Computed values

Within SevenNet-l3i5 (machine-learned potential), Mg₃Zn₅O₈ [Pm] (ordering with Pm symmetry, 46% of pairs unlike) is found to have an energy measured from that of the Pm ordering with an unlike-pair fraction of 42% of -0.812 meV atom⁻¹.